Simulation summary

CrMo5Si2 (P-4m2, no. 115)
functional: MACE-MPA-0 (machine-learned potential)
formation enthalpy: -0.3 eV/atom

Mg4S3Te (Pm), Bi substituting for Te (site 2 of 2), 1 in 4
functional: PBE
remark: doubtful: it includes the strain energy of another functional's geometry
substitutional energy: 2.4 eV